Simulation summary

r2SCAN-D4//ωB97X-D3(BJ) run on electron-impact ion-pair formation from gas-phase TaH2F giving TaHF⁺ and H⁻ (remark: not checked against measurements) finished: 0 K thermochemical limit for the reaction = 10.16 eV